Q: What does r2SCAN give for substitutional aluminum in diamond-cubic germanium (Fd-3m, No. 227) (in its lowest form at each charge)?
A: The isotropic principal value of the elastic dipole (positive if it expands the crystal) (charge -1, Fermi level at the valence band top) is 1.0 eV.

Task: estimate the r2SCAN result for substitutional rhodium in fcc iridium (Fm-3m, No. 225) (remark: the same calculation in PBEsol missed its lab check).
Answer: isotropic principal value of the elastic dipole (positive if it expands the crystal) -1.2 eV

Q: What does r2SCAN give for substitutional yttrium in gold (Fm-3m, No. 225) (remark: the same calculation in PBEsol missed its lab check)?
A: The isotropic principal value of the elastic dipole (positive if it expands the crystal) is 8.1 eV.

Task: estimate the r2SCAN result for Ga on Mg's site in MgO (Fm-3m) (in its lowest form at each charge) (remark: not checked against measurements).
Answer: isotropic principal value of the elastic dipole (positive if it expands the crystal) (charge -1, Fermi level at the valence band top) 14.9 eV